First-principles data

We ran DFT (r2SCAN) on an Al-on-Ga substitution (site 3 of 4) in Ga2AsSb (Pmn21) (1 in every 16 substituted) and found that its lattice constant a is 4.176 Å, its lattice constant b is 16.69 Å, its lattice constant c is 5.898 Å, its mean distance from the doped site to its 4 nearest neighbours is 2.552 Å and its change in volume per atom is 0.100 %.

When an Al-on-Ti substitution in TiS2 (I41/amd) (1 in every 8 substituted) is calculated with PET-OMat-S (machine-learned potential), the substitution energy is 1.96 eV.

When the neutral Zn vacancy in ZnTe (R-3m) (calculated in a cell of 28 atoms) is calculated with r2SCAN+D3(BJ) (remark: doubtful: a label or description may not fit the structure that was computed), the mean outward shift of the defect site's first shell of neighbours is -0.128 Å.

We ran r2SCAN+SOC on the (100) face of WV (P4/nmm) (slab thickness = 9.2 Å) (remark: doubtful: it includes the strain energy of another functional's geometry) and found that its surface energy is 3.66 J/m².

We ran hybrid DFT (HSE06) on the (11-20) face of GaHf4AsN2 (P-6m2) (slab thickness = 8.2 Å) (remark: doubtful: it includes the strain energy of another functional's geometry) and found that its surface energy is 1.86 J/m².

When a two-dimensional (2D) nanosheet of ScSbSe3 is calculated with hybrid DFT (HSE06), the calculated widest gap near the Fermi level is 1.308 eV and the calculated gap between filled and empty levels is 1.308 eV.

We ran DFT (r2SCAN) on SnHgAg2S3Te (Cm) (remark: doubtful: the gap is so narrow that the bands may be crossed or inverted) and found that its calculated band gap is 0.14 eV.

When the (010) face of PdHfSi2 (Pmc21) (slab thickness = 7.0 Å) is calculated with hybrid DFT (HSE06) (remark: doubtful: it includes the strain energy of another functional's geometry), the surface energy is 2.57 J/m².

When Al2AgTi (I-4m2) is calculated with MACE-MPA-0 (machine-learned potential) (remark: without LO-TO splitting), the highest zone-center phonon frequency is 301 cm⁻¹.

We ran hybrid DFT (HSE06) on AlSc3Ba6O12 (Amm2) (remark: doubtful: it includes the strain energy of another functional's geometry) and found that its energy of mixing from Ba3Al2O6 and Ba3Sc2O6 in the I4/mmm structure is 0.860 meV/atom.

When a neutral H interstitial in Ni6CoMn (C2/m) (calculated in a cell of 32 atoms) is calculated with DFT (PBEsol), the density of states within about 0.4 eV of the Fermi level is 1.299 states/eV per atom, the spin polarisation near the Fermi level is -36.24 %, the net spin moment of the cell is 33.18 μB and the largest spin moment on one atom is 3.041 μB.

When an As-on-Si substitution in GaTi6Si (P-6m2) (1 in every 6 substituted) is calculated with DFT (PBEsol), the density of states within about 0.4 eV of the Fermi level is 0.988 states/eV per atom.